Simulation summary

| Crystal | Case | Functional | Remark | Binding energy per pair of adjacent layers [meV/Å²] |
|---|---|---|---|---|
| WS2 multilayer (N = 5) with AbA BcB CbC AcA CbC layer registry | stacking sequence read from the bottom up, capital letters denote anions | optB86b-vdW | not checked against measurements; this method probably binds layers somewhat too strongly | 25.18 |